When the (101) surface of tetragonal Sn1 V2 (I4/mmm) (film thickness 6.1 Å) is calculated with PBEsol, the E$_{surf}$ is 2.15 J m-2.

When a neutral P vacancy (site 2 of 2) in In4NP3 (Amm2) (32-atom cell, from the pure elements) is calculated with r²SCAN, the energy of formation is 1.65 eV.

When the (110) surface of MgScZnIn (F-43m) (7.2 Å film) is calculated with r²SCAN, the density of electronic states g(E) within roughly 0.2 eV on either side of the Fermi level is 0.568 states/eV per atom.

We ran PET-OMat-S (machine-learned potential) on a neutral Si vacancy (5-fold site) in La2Ir4GaSi3 (P-4m2) (30-atom cell, from the pure elements) and found that its energy of formation is 3.32 eV.

We ran PBEsol on $\mathrm{Co_{Pt}}^{0}$ in trigonal Co2 Fe2 Ni1 Pt1 (P3m1) (36-atom simulation cell, with respect to the elemental phases) and found that its energy of formation is 0.73 eV.

We ran PBEsol on tetragonal ordered Ag$_2$Te$_{0.5}$Se$_{2.5}$ (I4/m) and found that its E$_f$ is -0.05 eV atom⁻¹.

When monoclinic O3 Pd1 Se1 (P2$_1$/m) is calculated with LDA (remark: doubtful: it includes the strain energy of another functional's geometry), the E$_f$ is -0.82 eV atom⁻¹.

We ran HSE12s on $\mathrm{Zr_{W}}$ in δ-WN (P$\bar{6}$m2) (site fraction 1/18) (remark: doubtful: the cell isn't fully relaxed) and found that its density of electronic states g(E) within roughly 0.4 eV on either side of the Fermi level is 0.408 states/eV per atom.

We ran r²SCAN+D3(BJ) on the (10$\bar{1}$0) surface of trigonal Al1 As6 In5 (P31m) (film thickness 6.4 Å) and found that its electron affinity (EA) is 4.11 eV.

When the (001) surface of MgNi4As2 (P42/mnm) (7.3 Å film) is calculated with r²SCAN+rVV10, the density of electronic states g(E) within roughly 0.2 eV on either side of the Fermi level is 0.894 states/eV per atom.

We ran r²SCAN on orthorhombic ordered In$_{1.5}$Al$_{1.5}$BN$_4$ (Cmm2) and found that its computed largest gap near E$_F$ is 1.493 eV and its computed E$_{LUMO}$ − E$_{HOMO}$ is 1.493 eV.

We ran r²SCAN on $\mathrm{Vac_{V}}^{0}$ (6-fold site) in hexagonal C2 Ga1 V3 (P6$_3$/mmc) (48-atom supercell) and found that its average outward relaxation of the first-neighbor shell around the defect is 0.017 Å and its max. displacement of host atoms is 0.061 Å.

We ran HISS on $\mathrm{In_{Sn}}^{0}$ (5-fold site) in tetragonal ordered BaIn$_2$Ge$_{0.5}$Sn$_{1.5}$ (P$\bar{4}$m2) (30-atom supercell) and found that its density of electronic states g(E) within roughly 0.4 eV on either side of the Fermi level is 0.265 states/eV per atom.

When $\mathrm{Li_{Cd}}$ in cubic Cd1 Cl3 Fr1 (Pm$\bar{3}$m) (site fraction 1/8) is calculated with PBEsol (remark: doubtful), the total spin moment m$_s$ of the cell is 0.999 μB.

We ran HSE06 on $\mathrm{Nb_{Ti}}$ in orthorhombic Mg1 O5 Ti1 Zr1 (Cmc2$_1$) (site fraction 1/6) (remark: doubtful) and found that its total spin moment m$_s$ of the cell is 1 μB.

When Tl2VCl6 (Fm-3m) is calculated with PBEsol, the net magnetic moment μ is 0.11 μB/atom.